Computed values

Bi3MnSe6 in R3 by r2SCAN+rVV10 => elastic tensor component C15 -3.6 GPa
CuCoGaF6 in No. 163 by r2SCAN+U (remark: elastically unstable) => elastic tensor component C11 119 GPa, elastic tensor component C12 78.5 GPa, elastic tensor component C13 49.5 GPa, elastic tensor component C33 68.9 GPa, elastic tensor component C44 -1.7 GPa, elastic tensor component C15 0.0 GPa
Ca4ZnSn2 in No. 166 by r²SCAN => elastic tensor component C11 71.2 GPa, elastic tensor component C12 18.0 GPa, elastic tensor component C13 17.0 GPa, elastic tensor component C33 70.4 GPa, elastic tensor component C44 25.9 GPa, elastic tensor component C14 0.9 GPa
Nd2Fe2Si2C in No. 12 by r²SCAN => elastic tensor component C46 6.0 GPa
Rb2NaCoF6 in Immm by r2SCAN+U => elastic tensor component C11 86.5 GPa, elastic tensor component C12 31.2 GPa, elastic tensor component C13 27.9 GPa, elastic tensor component C22 85.4 GPa, elastic tensor component C23 28.4 GPa, elastic tensor component C33 89.9 GPa
Pb2MoO5 in C2/m by r²SCAN => elastic tensor component C11 73.9 GPa, elastic tensor component C12 32.4 GPa, elastic tensor component C13 13.0 GPa, elastic tensor component C22 78.8 GPa, elastic tensor component C23 10.8 GPa, elastic tensor component C33 62.6 GPa
Ag2FeF8 in No. 164 by r2SCAN+U (remark: elastically unstable) => elastic tensor component C11 65.8 GPa, elastic tensor component C12 129 GPa, elastic tensor component C13 37.0 GPa, elastic tensor component C33 212 GPa, elastic tensor component C44 12.2 GPa, elastic tensor component C14 0.3 GPa
Ag2HgSnS4 in No. 121 by r2SCAN+rVV10 => elastic tensor component C11 68.6 GPa, elastic tensor component C12 56.3 GPa, elastic tensor component C13 55.6 GPa, elastic tensor component C33 74.2 GPa, elastic tensor component C44 16.5 GPa, elastic tensor component C66 21.3 GPa